BaLu$_2$S$_4$ (space group Amm2)
functional: r2SCAN+rVV10
remark: the crystal is unstable
reaction energy for loss of solid sulfur: 3.11 eV per S atom

InSbS3 (space group Pnma)
functional: r2SCAN+rVV10
reaction energy for loss of solid sulfur: 0.57 eV per S atom
relative mass loss Δm/m$_0$ for the first S removal step: 14.5 %

CaAl$_3$GeS$_5$ (space group P-3m1)
functional: DFT-r2SCAN
remark: the crystal is unstable
reaction energy for loss of solid sulfur: 1.94 eV per S atom

NaCuHfS3 (space group Cmcm)
functional: DFT-r2SCAN
remark: the crystal is unstable
reaction energy for loss of solid sulfur: 0.94 eV per S atom